Simulation summary

NiTe (R3m) was studied in DFT-PBEsol, where its D(E) averaged from about 0.2 eV below to about 0.2 eV above E_F equals 0.567 states/eV per atom.
The (100) surface of IrB (P4/nmm) (17.1 Å film) was studied in DFT-r2SCAN, where its D(E) averaged from about 0.2 eV below to about 0.2 eV above E_F equals 0.334 states/eV per atom.
Within vdW-DF-cx, Hf2MnIn (P4/mmm) is found to have a D(E) averaged from about 0.2 eV below to about 0.2 eV above E_F of 0.380 states/eV per atom and a mean magnitude of the group velocity on the Fermi surface of 2.918 10⁵ m/s.
a Cr8Rh(101) slab (I4/mmm) (5.4 Å thick film) was studied in DFT-r2SCAN, where its D(E) averaged from about 0.2 eV below to about 0.2 eV above E_F equals 0.977 states/eV per atom.
a Zr4RuRh(110) slab (P4/mmm) (4.6 Å thick film) was studied in rMS-RPBEl, where its D(E) averaged from about 0.2 eV below to about 0.2 eV above E_F equals 1.241 states/eV per atom.
Within vdW-DF-C09, ZrTaSnSe6 (Cm) is found to have a D(E) averaged from about 0.2 eV below to about 0.2 eV above E_F of 0.267 states/eV per atom.
The (101) surface of Y2RuF2 (I4/mmm) (13.5 Å film) was studied in DFT-PBEsol (remark: doubtful), where its D(E) averaged from about 0.2 eV below to about 0.2 eV above E_F equals 0.404 states/eV per atom.
a La2YNi2B2N3(100) slab (I4/mmm) (7.3 Å thick film) was studied in DFT-PBEsol, where its D(E) averaged from about 0.2 eV below to about 0.2 eV above E_F equals 0.493 states/eV per atom.
Within DFT-PBEsol, a ScAl2Si2(0001) slab (P-3m1) (6.2 Å thick film) is found to have a D(E) averaged from about 0.2 eV below to about 0.2 eV above E_F of 0.533 states/eV per atom.
Within DFT-r2SCAN, a (100) film of CaPt2Ga2 (about 8 Å thick (on the ordered crystal's own axes)) is found to have a D(E) averaged from about 0.2 eV below to about 0.2 eV above E_F of 0.402 states/eV per atom.
Within DFT-HSE06, a BaIr2In5(010) slab (Immm) (11.8 Å thick film) is found to have a D(E) averaged from about 0.2 eV below to about 0.2 eV above E_F of 0.450 states/eV per atom.
LaTaSi3 (P63/mmc) was studied in r²SCAN+SOC, where its D(E) averaged from about 0.2 eV below to about 0.2 eV above E_F equals 0.417 states/eV per atom.
Within DFT-PBEsol, a Ba6CaMg(100) slab (I4/mmm) (9.5 Å thick film) is found to have a D(E) averaged from about 0.2 eV below to about 0.2 eV above E_F of 1.700 states/eV per atom.
Mg4IrRh3 (R-3m) was studied in OFR2, where its D(E) averaged from about 0.2 eV below to about 0.2 eV above E_F equals 0.718 states/eV per atom.
Within DFT-HSE06, a (10-10)-oriented film of YNb2B6 (~14 Å slab cut parallel to the {11-20} planes of the hexagonal parent structure) is found to have a D(E) averaged from about 0.2 eV below to about 0.2 eV above E_F of 0.165 states/eV per atom.
a Ca3Pt2Au(010) slab (Cmmm) (14.7 Å thick film) was studied in optPBE-vdW, where its D(E) averaged from about 0.2 eV below to about 0.2 eV above E_F equals 0.336 states/eV per atom.
a Mn3Pt(111) slab (Pm-3m) (8.3 Å thick film) was studied in DFT-r2SCAN, where its D(E) averaged from about 0.2 eV below to about 0.2 eV above E_F equals 1.166 states/eV per atom, its spin polarization near the Fermi level equals 7.04 % and its largest local magnetic moment (spin contribution) equals 3.456 Bohr magnetons.
SrAg2Zn (R-3m) was studied in BEEF-vdW, where its D(E) averaged from about 0.2 eV below to about 0.2 eV above E_F equals 0.446 states/eV per atom and its mean magnitude of the group velocity on the Fermi surface equals 7.550 10⁵ m/s.
A (010)-oriented film of Cu3GeO4 (thickness ≈ 11 Å, indices referred to the ordered cell, Se substituted for the outermost O) was studied in DFT-HSE06, where its D(E) averaged from about 0.2 eV below to about 0.2 eV above E_F equals 0.079 states/eV per atom, its spin polarization near the Fermi level equals -36.77 % and its largest local magnetic moment (spin contribution) equals 0.433 Bohr magnetons.
Au2Ag3In2 (C2/m) was studied in DFT (LDA), where its D(E) averaged from about 0.2 eV below to about 0.2 eV above E_F equals 0.281 states/eV per atom.
Within DFT-PBEsol, a (10-11)-oriented film of Fr2BiF6 (thickness ≈ 8 Å, indices referred to the ordered cell, Cl substituted for the outermost F) is found to have a D(E) averaged from about 0.2 eV below to about 0.2 eV above E_F of 0.267 states/eV per atom.
a Pt7Sn3(100) slab (C2/m) (7.6 Å thick film) was studied in DFT-r2SCAN, where its D(E) averaged from about 0.2 eV below to about 0.2 eV above E_F equals 0.446 states/eV per atom.
Within MS0, CaIrSn (P-62m) is found to have a D(E) averaged from about 0.2 eV below to about 0.2 eV above E_F of 0.482 states/eV per atom.
A (110)-oriented film of RuCuZn2 (~8 Å thick) was studied in AM05, where its D(E) averaged from about 0.2 eV below to about 0.2 eV above E_F equals 0.499 states/eV per atom.